Computed values

Compound, Case, Functional, Remark, Result
Cu segregated to the (21-31) twin boundary in hexagonal close-packed Ru, "substitutional at Ru site, 3.21 solute atoms/nm²", r2SCAN + Landauer transport, this method missed its lab check on pure metals' clean boundaries; may not be converged, specific resistance added to the clean boundary's 0.067 fΩ m²; specific resistance 0.834 fΩ m²; mean electron reflection probability 55.8 %; Landauer conductance per area 0.6690 ×10¹⁵ S/m²
C at the Σ5 (310)[001] symmetric tilt grain boundary in fcc Cu, "interstitial, 2.47 solute atoms per nm²", LAK + Landauer transport, the same calculation in r2SCAN missed its lab check on pure metals' clean boundaries, specific resistance added to the clean boundary's 0.349 fΩ m²; specific resistance 0.506 fΩ m²; mean electron reflection probability 36.6 %; Landauer conductance per area 0.7235 ×10¹⁵ S/m²
chlorine at a Σ13 (431)[-111] symmetrical tilt grain boundary in body-centered cubic molybdenum, "interstitial solute, N/A = 3.95 nm⁻²", LAK + Landauer transport, the same calculation in r2SCAN missed its lab check on pure metals' clean boundaries; may not be converged, specific resistance added to the clean boundary's 0.317 fΩ m²; specific resistance 1.18 fΩ m²; mean electron reflection probability 57.3 %; Landauer conductance per area 0.4859 ×10¹⁵ S/m²
Mo substituting for Ni at the Σ3 (112)[1-10] symmetric tilt grain boundary in CsCl-type NiAl, 2.49 solute atoms per nm², r2SCAN + Landauer transport, this method missed its lab check on pure metals' clean boundaries; may not be converged, specific resistance added to the clean boundary's 0.441 fΩ m²; specific resistance 0.732 fΩ m²; mean electron reflection probability 43.4 %; Landauer conductance per area 0.5924 ×10¹⁵ S/m²
CsCl-type RuAl bicrystal with Cu-for-Ru substitution at its Σ5 (310)[001] symmetric tilt boundary, solute coverage of 3.55 nm⁻², r2SCAN + Landauer transport, this method missed its lab check on pure metals' clean boundaries; the solute hardly binds there; the solute's site lies off the boundary plane; may not be converged, specific resistance added to the clean boundary's -0.27 fΩ m²; specific resistance 2.13 fΩ m²; mean electron reflection probability 73.6 %; Landauer conductance per area 0.3458 ×10¹⁵ S/m²
C solutes at the asymmetric Σ75 52.2° (3 -4 0)/(2 -11 10) interface in fcc Rh, "lowest-energy configuration from the search, coverage 5.54 nm⁻²", r2SCAN + Landauer transport, this method missed its lab check on pure metals' clean boundaries; the solute changed the boundary's structure; a lower structure may exist, specific resistance added to the clean boundary's 0.099 fΩ m²; specific resistance 0.513 fΩ m²; mean electron reflection probability (incident from the (3 -4 0) grain) 54.6 %; mean electron reflection probability (incident from the (2 -11 10) grain) 54.2 %; Landauer conductance per area 1.061 ×10¹⁵ S/m²
Ti-decorated Σ3(112)/[1-10] STGB in fcc-Al, "substitutional at Al site, 1.28 solute atoms/nm²", LAK + Landauer transport, the same calculation in r2SCAN missed its lab check on pure metals' clean boundaries; the solute changed the boundary's structure; may not be converged, specific resistance added to the clean boundary's 0.142 fΩ m²; specific resistance 0.493 fΩ m²; mean electron reflection probability 40.7 %; Landauer conductance per area 0.8249 ×10¹⁵ S/m²
carbon-containing Σ = 7 (321)[-111] symmetrical tilt boundary in face-centred cubic Ir, "interstitial solute, N/A = 1.21 nm⁻²", PBEsol + Landauer transport, the same calculation in r2SCAN missed its lab check on pure metals' clean boundaries; may not be converged, specific resistance added to the clean boundary's -0.055 fΩ m²; specific resistance 0.669 fΩ m²; mean electron reflection probability 57.4 %; Landauer conductance per area 0.8592 ×10¹⁵ S/m²